Calculations on the band of the O-H stretch of weakly hydrogen-bonded OH bonded to Si (the higher in wavenumber of 2 such; 2 modes per cell) at the reacting site before the step O-H* + SiMe3(NMe2) → O-SiMe3* + HNMe2 on α-cristobalite SiO2(101) with 4.9 single silanols per nm² (1.6 nm² cell) with r²SCAN+rVV10 yield a mean bond distance of the stretching bonds of 0.964 Å, a bond-parallel Cartesian force constant k∥ between the two bonded atoms of 48.9 eV/Å² and a d(H···O) of 2.55 Å.